transition-state theory on HSE06-D3(BJ)//r²SCAN+rVV10 run on amorphous SiO2 with 4.1×10¹⁴ OH/cm², reaction O-H* + ZrCl4 → O-ZrCl3* + HCl, supercell area 1.45 nm², p_gas = 10 Pa (remark: not checked against measurements; one patch of a glass that a learned potential made; the slab has a lower form) finished: Arrhenius activation energy for desorption of the gaseous product at 250 °C = 0.35 eV, log10 of the desorption rate constant of the gaseous product in s⁻¹ at 250 °C = 12.2
PBE0-D3(BJ)/SMD//B3LYP-D4 with 12 explicit outer waters run on the aqueous equilibrium [Co(H2O)6]³⁺ + NH3 ⇌ [Co(NH3)(H2O)5]³⁺ + H2O (remark: the same calculation in ωB97M-V/SMD missed its lab check; the method's mean absolute error on like measurements is 2.2 log units) finished: binding constant expressed as log10 K at 25 °C = 9.2
harmonic transition-state theory on rev-vdW-DF2 run on dissociation of adsorbed SiI2N(C(CH3)(NCH(CH3)2))(CH(CH3)2) into adsorbed iPr-amd and adsorbed SiI2 on Ni/Si-terminated NiSi(111), iPr-amd: N,N'-diisopropylacetamidinate (remark: this method missed its lab check on barriers; close to its periodic image, so may depend on the cell's size; further bonds break past the saddle) finished: log10(k_1/s⁻¹), forward step, T = 200 °C = 4.4, log10(k_1/s⁻¹), forward step, T = 300 °C = 5.9, log10(k_1/s⁻¹), forward step, T = 400 °C = 7.0
r²SCAN+rVV10 run on single Cr atom on free-standing graphene with a six-atom hole (one ring), in its adsorbed configuration finished: net Bader charge of Cr = 1.16 e, shortest Cr–C interatomic distance = 1.97 angstrom
HSE run on wurtzite Al0.67Sc0.33N with Mg on 4.17% of the cation sites and Si on 4.17% of the cation sites, stress-free, one quasi-random Al28Sc16Si2Mg2N48 cell (remark: this method missed its lab check) finished: theoretical E_gap (counting any defect levels) = 4.39 eV
CCSD(T)//ωB97X-D3(BJ) run on EI fragmentation Zr(SH)3 + e⁻ → [SH]⁺ + Zr(SH)2 + 2e⁻ (gas phase) (remark: not checked against measurements; a ground state's spin is unsure) finished: 0 K thermochemical threshold energy = 14.40 eV
LAK on r²SCAN geometries run on a-InGaZnO4 model prepared by cooling at 270 K/ps, O atom (bonded to 2 In, 1 Ga and 1 Zn; to 2 In and 1 Zn without the defect; 2.43 Å from the defect) at interstitial H (charge -1; as H on metal; nearest metals Zn at 1.7 Å, In at 2.0 Å, Zn at 2.1 Å, Ga at 2.7 Å and Ga at 3.4 Å) (remark: such values missed their lab check; a learned potential made the glass; usually not the lowest form at this charge) finished: C_Q (e²qQ/h) of ¹⁷O = -0.94 MHz
LAK on r²SCAN geometries run on a-In-Zn-O (cation ratio In:Zn = 5:1), In atom (bonded to 4 O; to 5 O without the defect; 3.55 Å from the defect) at interstitial H (charge -1; as a hydroxyl; nearest metals Zn at 2.4 Å, Zn at 2.5 Å, In at 2.7 Å, In at 2.7 Å and In at 3.5 Å) (remark: such values missed their lab check, which had only other elements; a learned potential made the glass; it may ionize in a larger cell; metals trap two of the electrons, and in HSE06 such forms are almost never as stable as charge +1; includes a lasting rearrangement of the glass) finished: C_Q(¹¹⁵In) = -309 MHz
ωB97M-V//r²SCAN+rVV10 run on H-terminated Si(100)-(2×1), one H per dimer atom, etch step (*Si)SiF3 + H2O2(g) → *Si(OH) + SiF3(OH)(g) (H2O2 breaking the last Si-Si back bond; once the site has reacted with 2 HF), cell area 1.18 nm² (remark: not checked against measurements) finished: E_ads before reaction (negative = bound) = -0.36 eV, reaction energy from the separated reactants to the separated products = -5.19 eV
ωB97M-V/SMD//B3LYP-D4 run on the second transition state in the aqueous cleavage of the Si-Si bond of SiH2(OH)-SiH(SiH3)2 (a cluster model of silicon) by HF2⁻, 3 further explicit waters, etchant at 1 mol/L, associative path; at this point: Si-Si breaks finished: Wiberg bond index of the Si–Si bond to the leaving group = 0.25, IAO charge on the central Si atom = 1.36 e, IAO atomic charge on the departing Si atom = -0.40 e
r²SCAN+rVV10 run on fluorinated β-Ga2O3(010), with 2.9 terminal F and 8.7 bridging F per nm², etch step HCl(g) → Cl (on 1 Ga) + H (on 1 F) (HCl splitting its H-Cl bond, starting over Ga and O), in-plane cell area of 1.37 nm² (remark: the path only exchanges a proton, and ends with the molecule whole; the surface is metastable, as it has a lower form; charges from the smooth valence density) finished: overall Bader (AIM) charge on the atoms of gas-phase origin at the TS geometry = 0.05 e, Bader charge summed over all atoms from the incoming gas in the adsorbed-product configuration = 0.19 e
r²SCAN+rVV10 run on threefold-coordinated Si atom bonded to two Ge and one O close to the interface between a HfO2/SiO2 bilayer and Si0.75Ge0.25(001) epitaxially strained to Si, 0.4 Å into the Si0.75Ge0.25 from interface 4, the lower (001) face of Si0.75Ge0.25 against SiO2, total charge 0, reaction: Si-H + NH3 → Si-NH2 + H2 (remark: one path at one site in one model; not checked against measurements) finished: initial-state energy relative to the isolated neutral passivated site and gas-phase NH3 = -1.78 eV, transition-state energy E_TS referenced to the isolated neutral passivated dangling bond and NH3(g) = 0.98 eV
PW6B95-D3(BJ)//ωB97X-D3(BJ) run on the gas-phase ligand exchange Ni(CH2CHCH2)2 + Zn(C2H5)2 → Ni(CH2CHCH2)(C2H5) + Zn(CH2CHCH2)(C2H5) (remark: not checked against measurements) finished: enthalpy of reaction at 298 K = 90.2 kJ mol⁻¹
PBEsol + Landauer transport run on Ni at the symmetric Σ9 (114)[1-10] tilt GB in Mo (bcc), Mo-site substitution, solute areal density 2.37 nm⁻² (remark: the same calculation in r2SCAN missed its lab check on pure metals' clean boundaries) finished: impurity-induced excess boundary resistance (resistance × area) = 0.010 fΩ m², RA = 0.851 fΩ m², mean electron reflection probability = 51.9 %, G/A (Landauer) = 0.6096 ×10¹⁵ S/m²
ωB97M-V/SMD//B3LYP-D4 with 12 explicit outer waters run on the aqueous equilibrium [HfF2(OH)2(H2O)2] ⇌ [HfF2(OH)3(H2O)]⁻ + H⁺ (remark: this method missed its lab check; the method's mean absolute error on like measurements is 1.6 log units) finished: negative base-10 logarithm of the acid dissociation constant at 25 °C = 3.4, standard Gibbs free energy of reaction at 25 °C = 19.2 kJ mol⁻¹
transition-state theory on RPBE with rev-vdW-DF2's prefactor run on single adsorbed titanium atom on bare (0001)-oriented theta-TaN terminated by its tantalum plane (remark: the same calculation in r2SCAN+rVV10 missed its lab check on barriers) finished: Γ_hop per path in the easiest direction at 25 °C = 1.6e+09 s⁻¹, Γ_hop per path in the easiest direction at 100 °C = 6.9e+09 s⁻¹, Γ_hop per path in the easiest direction at 250 °C = 3.8e+10 s⁻¹, Γ_hop per path in the easiest direction at 400 °C = 9.6e+10 s⁻¹